Simulation summary

a-HfO2 (6.7 F/nm²), N atom (bonded to 2 C and Hf, and to Hf of the surface; one of 2 alike) of intact adsorbed HfCp(NMe2)3, surface coverage 0.84 nm⁻² | HSE06 ΔSCF on r²SCAN+rVV10 geometries (remark: its lab check passed, but had no case like this; one small patch, and a learned potential made the glass; the surface is metastable, as it has a lower form) | BE(N 1s) relative to E_vac of the surface prior to adsorption (single-line experimental calibration): 404.01 eV
copper substituting for aluminum at the coincidence interface of Al3Sc(111) with N-terminated wurtzite-type AlN(000-1), 1 solute per 1.16 nm², 4:13 surface unit cell match, twist angle 13.9°, AlN strain 3.2% and 3.2% | r2SCAN (remark: this method missed its lab check; an idealized interface, with no sites tried inside the AlN; the conductor would break within itself first; the fracture surfaces are metastable) | effect of solute on work of separation, per solute atom, Rice-Wang (positive = cohesion-enhancing, negative = embrittling), Al3Sc-side fracture surface carrying the solute: 0.03 eV | shift in the work of separation per unit interface area due to segregation, for cleavage leaving the solute on Al3Sc: 0.00 J m⁻²